First-principles data

With PBEsol, harmonic, we obtain for MnNi3Be4 (I4/mmm, tetragonal) (element: Be) a lowest optical phonon at Γ (negative if imaginary) by PBEsol of 197 cm⁻¹, a highest phonon at Γ without the LO shift by PBEsol of 546 cm⁻¹, a lowest phonon among the waves that double the cell (negative if imaginary) by PBEsol of 134 cm⁻¹, a most imaginary phonon (negative, or 0 if there is none) by PBEsol of 0 cm⁻¹, a top of the phonon spectrum by PBEsol of 551 cm⁻¹ and a mean phonon frequency by PBEsol of 351 cm⁻¹.

With r2SCAN+rVV10, we obtain for CsSnBrCl2 (P4/mmm) a volume of 35.2 Å³ per atom.

Calculations on Na3ScZrSe5 (Cm, monoclinic) with vdW-DF3-opt2 yield an energy of formation of -1.42 eV per atom.

With DFT (r2SCAN), we obtain for Sr2MgIrO6 (Fm-3m, cubic) an energy of formation of -2.32 eV per atom.

With DFT (r2SCAN), we obtain for Sc(HF2)F2 (C2/m, monoclinic) an energy of formation of -3.36 eV per atom.

Calculations on EuPd3Si2 (P6/mmm, hexagonal) with DFT-PBE yield a volume of 17.8 Å³ per atom.

Calculations on Tl2HgTe2 (Pbam, orthorhombic) with hybrid DFT (HSE06) yield a theoretical least direct gap of 0.82 eV.

Calculations on LiY2Tl (Fm-3m) with DFT (r2SCAN) yield a volume of 26.0 Å³ per atom.

With DFT-PBE, we obtain for FeSnSe2 (P2_1/m, monoclinic) an energy of formation of -0.33 eV per atom.

Calculations on ZrFeCo4 (F-43m, cubic) with DFT (r2SCAN) yield a largest atomic moment of 3.13 μB, a magnetisation of 1.32 T, a size of the spin polarisation at Fermi level of 30 % and a lead of parallel spins over the best other order of 90 meV per magnetic atom.

Calculations on Ag2Ni2TiO5 (Pm, monoclinic) with r2SCAN+U yield a theoretical band gap of 0.82 eV.

Calculations on Co4O(PO4)2Cl (P-1) with r2SCAN+U yield a theoretical band gap of 1.66 eV.